Simulation summary

| formula | symmetry | case | method | remark | result |
|---|---|---|---|---|---|
| ordered AlSeBr0.25Cl0.25I0.5 | P1, No. 1 | - | HSE06+D3 | - | calculated band gap 2.88 eV |
| BaIrO6Ta | P312, No. 149 | - | MACE-MPA-0 (machine-learned potential) | - | bulk modulus K 83 GPa |
| Au2CuSb4 | R-3m, No. 166 | - | BEEF-vdW | - | E_f 0.06 eV/atom |
| LaMg2O6Ta | R-3, No. 148 | at p = 2.5 GPa | DD-RSH-CAM | - | calculated band gap 7.12 eV |
| PtSe6Ti2 | C2/m, No. 12 | at p = 6 GPa | DFT (LDA) | - | density of states within about 0.2 eV of the Fermi energy 0.304 states/eV per atom |
| TiMoNiAl5 | Pmm2 | - | DFT-PBEsol | - | reflectance (589 nm) 47.52 %; refractive index at 589 nm 3.355; optical extinction coefficient at a wavelength of 589 nm 2.570; refractive index at 193 nm 1.409; optical extinction coefficient at a wavelength of 193 nm 3.054 |
| C8H8OSe2 | P-1, No. 2 | - | HSE06+D3 | - | calculated band gap 2.59 eV |
| CoSi2Ti2V | R3m, No. 160 | - | DFT-r2SCAN | - | transverse sound velocity v_t of the polycrystalline aggregate 4.042 km s⁻¹; Debye temperature from elastic constants 551.6 K |
| Al4CuIr3 | I4/mmm, No. 139 | I4/mmm ordered phase, 50% dissimilar pairs | SevenNet-0 (machine-learned potential) | - | transverse sound velocity v_t of the polycrystalline aggregate 1.437 km s⁻¹; Debye temperature from elastic constants 203.3 K |
| delafossite ScCuO2 | R-3m | +4.5% biaxial strain in the (11-20) plane, other dimensions held | DFT-r2SCAN | doubtful | directionally averaged hole effective mass (harmonic mean) 1.164 mₑ |
| CaSr4Zn | P4/mmm, No. 123 | - | DFT-PBEsol | without LO-TO splitting | highest-frequency Γ mode without LO–TO splitting 129 cm⁻¹ |
| Co2Mg | Fd-3m, No. 227 | - | EAM (force field) | - | minimum optical phonon frequency ω_min at the Γ point (imaginary modes negative) 115.2 cm⁻¹ |